Simulation summary

monoclinic C4H5N3 [C2/c, #15]
functional: r2SCAN+rVV10
formation enthalpy: -0.04 eV per atom

orthorhombic BaTh2NpN5 [Immm, #71]
functional: HSE06
calculated minimum direct band gap: 1.53 eV

monoclinic LaU2O6 [P21, #4]
functional: r2SCAN+U
b-axis hole mass mh,b: 3.5 mₑ
hole effective mass at 9° from the a axis: 39 mₑ

monoclinic Pb2CdO2I2 [C2/m, #12]
functional: r2SCAN+rVV10
density of states effective mass of holes: 1.4 mₑ
valence-band effective DOS at 300 K: 4.2e+19 cm⁻³
energy separation between the two highest valence bands: 0.19 eV

cubic LuRh3B [Pm-3m, #221]
functional: r²SCAN
intensity reflection coefficient at 450 nm: 63 %
intensity reflection coefficient at 550 nm: 53 %
intensity reflection coefficient at 633 nm: 54 %
intensity reflection coefficient at 650 nm: 53 %

tetragonal Rh5Pd [P4/mmm, #123]
functional: r²SCAN
optical dielectric constant (real part, 633 nm): -37
dielectric loss factor ε″ at 633 nm wavelength: 29

rhombohedral Tl2CaMgBr6 [R-3, #148]
functional: r2SCAN+rVV10 shifted to the HSE06 gap
refractive index n (λ → ∞): 1.96
electronic part of the relative permittivity (εel): 3.86
refractive index at 589 nm: 2.02
Δn (long-wavelength limit): 0.036
Δn(589 nm): 0.040
Abbe's number: 24

tetragonal Hf3Co2Pd [P4/mmm, #123]
functional: r²SCAN
electric field gradient Vzz at Co: -0.67 ×10²¹ V/m²
EFG asymmetry (Co): 0.00
magnitude of CQ(Co): 6.85 MHz
highest pure quadrupole resonance frequency of cobalt: 1.47 MHz
electric field gradient Vzz at Pd: -3.76 ×10²¹ V/m²
EFG asymmetry (Pd): 0.00